zinc blende CdTe, -3% uniaxial strain along [111] by revPBE+D3(BJ) => mean electron mass 0.07 m_e; vs experiment: unstrained CdTe (cubic, F-43m): electron mass = 0.096 m_e
diamond (C), -1.6% biaxial strain in the (001) plane by revPBE => mean electron mass 0.40 m_e; vs experiment: unstrained C (diamond, Fd-3m): electron mass = 0.386 m_e (single crystal, conductivity, time-resolved cyclotron resonance)
monoclinic Na₂LiCo₃O₆ in C2/m by GGA-PBE (remark: doubtful) => mean electron mass 1.26 m_e
NaSbN2 in R-3m by DFT-LDA => mean electron mass 0.20 m_e
orthorhombic ordered Ga₀.₅Al₀.₅N in Pmc2₁ by DFT-LDA => mean electron mass 0.26 m_e
antifluorite Na₂S in Fm3̄m by PBE+D3 => mean electron mass 0.29 m_e
tetragonal AlB₂N₃ in I4̄m2 by DFT-LDA => mean electron mass 0.43 m_e
wurtzite BP in P6₃mc by GFN1-xTB (tight binding) (remark: doubtful) => mean electron mass 0.55 m_e; vs experiment: BP (zincblende, F-43m): electron mass = 0.67 m_e (300 K)
rock salt SrTe in Fm3̄m, -1.2% biaxial strain in the (110) plane by DFT-LDA (remark: doubtful) => mean electron mass 0.29 m_e
MgHgZnTe3 in P3m1 by GGA-PBEsol => mean electron mass 0.05 m_e
loellingite FeAs₂, +3% uniaxial strain along [100] by r²SCAN => mean electron mass 1.17 m_e
BaPb3Se4 in Pm-3m by GGA-PBEsol => mean electron mass 0.12 m_e
hexagonal KSnP in P6₃mc by r²SCAN => mean electron mass 0.34 m_e
LiZnP in F-43m, at 8 GPa by LDA (VWN) => mean electron mass 0.31 m_e
anatase TiO₂ in I4₁/amd, at 7.5 GPa by DFT-LDA => mean electron mass 0.48 m_e; vs experiment: TiO2 (anatase, I41/amd) at ambient pressure: electron mass = 1 m_e (approximate)
trigonal GaBP₂ in P3m1 by DFT-LDA (remark: doubtful: the gap is so narrow that the bands may be inverted) => mean electron mass 0.32 m_e
tetragonal BGa₂AlN₄ in P4̄2m by GGA-PBEsol => mean electron mass 0.29 m_e
monoclinic ordered Sc₀.₅Al₀.₅N in C2/m by LAK => mean electron mass 0.58 m_e
trigonal BaAlGeH in P3m1, +2% biaxial strain in the (0001) plane, other dimensions held by r²SCAN => mean electron mass 0.39 m_e
cubic Sr₃PbTe₄ in Pm3̄m by WC => mean electron mass 0.14 m_e
cubic SrF₂ in Fm3̄m, at 5 GPa by SCAN => mean electron mass 0.52 m_e
2H-SnS₂, -1% biaxial strain in the (0001) plane by DFT-LDA => mean electron mass 0.33 m_e
half-Heusler ZrCoSb, on the lattice of ZrCoBi by r²SCAN => mean electron mass 1.72 m_e
α-B, -2.4% biaxial strain in the (10-10) plane by DFT-LDA => mean electron mass 2.52 m_e; vs experiment: unstrained B (β-rhombohedral, R-3m): electron mass = 4.5 m_e
2H-AlN, -2% biaxial strain in the (0001) plane by PBEsol+D3 => mean electron mass 0.31 m_e
ilmenite CdSnO3 in R-3 by GGA-PBEsol => mean electron mass 0.16 m_e
MgZnO2 in P-4m2 by GGA-PBE => mean electron mass 0.26 m_e
rhombohedral LiN₃ in R3̄m by mBJ => mean electron mass 2.53 m_e
half-Heusler NbFeBi in F-43m by DFT-LDA => mean electron mass 0.32 m_e
trigonal GaBPSb in P3m1, +3% biaxial strain in the (0001) plane, other dimensions held by GLLB-SC => mean electron mass 0.25 m_e
tetragonal KLiTe in P4/nmm, at 2 GPa by DFT-LDA => mean electron mass 0.24 m_e
Zr2N2S in P-3m1, +1% biaxial strain in the (0001) plane by mBJ => mean electron mass 0.47 m_e